Calculated properties

tetragonal PdTl2 in I4/mcm
functional: DFT (r2SCAN)
Pd–Tl nearest-neighbor distance: 2.92 angstrom

hexagonal K3Nb3O6(BO3)2 in P-62m
functional: DFT (r2SCAN)
B–O nearest-neighbor distance: 1.37 angstrom
Nb–O nearest-neighbor distance: 1.94 angstrom
K–O nearest-neighbor distance: 2.79 angstrom

orthorhombic Rb3Al2Bi3 in Cmcm
functional: r2SCAN+rVV10
Al–Bi nearest-neighbor distance: 2.74 angstrom
Rb–Bi nearest-neighbor distance: 3.59 angstrom

orthorhombic Sr3Ga9Al2 in Immm
functional: DFT (r2SCAN)
shortest Ga–Ga distance: 2.64 angstrom
Ga–Al nearest-neighbor distance: 2.66 angstrom
Sr–Ga nearest-neighbor distance: 3.24 angstrom

monoclinic LaNi3CuAl in P2/m
functional: DFT (r2SCAN)
Ni–Al nearest-neighbor distance: 2.47 angstrom
shortest Ni–Ni distance: 2.48 angstrom
Ni–Cu nearest-neighbor distance: 2.54 angstrom
La–Ni nearest-neighbor distance: 2.89 angstrom

Ta2Mo4Ga3C3 in C2/c
functional: DFT (r2SCAN)
Mo–C nearest-neighbor distance: 2.12 angstrom
Ta–C nearest-neighbor distance: 2.15 angstrom
Mo–Ga nearest-neighbor distance: 2.74 angstrom

tetragonal TaV4Fe5 in P4/mmm
functional: DFT (r2SCAN)
V–Fe nearest-neighbor distance: 2.50 angstrom
Ta–Fe nearest-neighbor distance: 2.69 angstrom

cubic Ca3Cu8 in Im-3m
functional: DFT (r2SCAN)
shortest Cu–Cu distance: 2.48 angstrom
Ca–Cu nearest-neighbor distance: 2.89 angstrom

monoclinic AmGe2VO7 in C2
functional: r2SCAN+U
Ge–O nearest-neighbor distance: 1.74 angstrom
V–O nearest-neighbor distance: 1.96 angstrom
Am–O nearest-neighbor distance: 2.30 angstrom

La3Rh2Si3 in Cmcm
functional: DFT (r2SCAN)
Rh–Si nearest-neighbor distance: 2.38 angstrom
La–Si nearest-neighbor distance: 2.97 angstrom

trigonal PtAu2Sb6 in P-31m
functional: r2SCAN+rVV10
Pt–Sb nearest-neighbor distance: 2.72 angstrom
Au–Sb nearest-neighbor distance: 2.76 angstrom

orthorhombic Ag2PuO4 in Cmmm
functional: r2SCAN+U
Pu–O nearest-neighbor distance: 1.76 angstrom
Ag–O nearest-neighbor distance: 2.08 angstrom